Calculated properties

## Hf<sub>6</sub>N<sub>2</sub>O (P-31m), point defect Se<sub>N</sub>, 1 out of 6
vdW-DF3-opt1 results
electronic DOS in a window of about ±0.4 eV centered on the Fermi energy: 0.620 states/eV per atom